| Compound | System | Theory | Remark | Result |
|---|---|---|---|---|
| gaseous WHF5 | name: pentafluorohydridotungsten | ωB97M-V//ωB97X-D3(BJ) | - | cation energy change on optimisation from the neutral molecule's geometry (cation isomerises) -4.10 eV; ΔE_relax (anion, neutral geometry → anion geometry) -0.76 eV |
| gaseous Te2 | name: ditellurium | ωB97M-V//ωB97X-D3(BJ) | spin-contaminated | energy change on structural relaxation of the cation after vertical ionization 0.01 eV |
| gaseous ZrCp(NMe2)3 | name: (cyclopentadienyl)tris(dimethylamido)zirconium | ωB97M-V//ωB97X-D3(BJ) | - | energy change on structural relaxation of the cation after vertical ionization -0.49 eV |
| gaseous VOBr2 | name: dibromooxovanadium | ωB97M-V//ωB97X-D3(BJ) | - | energy change on structural relaxation of the cation after vertical ionization -0.38 eV; ΔE_relax (anion, neutral geometry → anion geometry) -0.32 eV |